DFT results

Calculations on YLuVAsO8 (space group I-4m2, no. 119) with TASK yield a computed lowest direct band-gap energy E_dir of 4.251 eV.

Calculations on KNaIn2IBr3 (space group Pm, no. 6) with PET-OMAD-S (machine-learned potential) yield a formation enthalpy of -1.14 eV per atom.